Simulation summary

Within DFT (r2SCAN), tetragonal Ni3Fe (P4/mmm) is found to have an imaginary dielectric function ε2 (interband only) at 0.5 eV of 44, an imaginary dielectric function ε2 (interband only) at 0.75 eV of 35, an imaginary dielectric function ε2 (interband only) at 1 eV of 27, an imaginary dielectric function ε2 (interband only) at 1.25 eV of 30, an imaginary dielectric function ε2 (interband only) at 1.5 eV of 29 and an imaginary dielectric function ε2 (interband only) at 2 eV of 24.
Within DFT (r2SCAN), LaAl12 (I4/mmm) is found to have an imaginary dielectric function ε2 (interband only) at 3 eV of 11 and an imaginary dielectric function ε2 (interband only) at 5 eV of 3.2.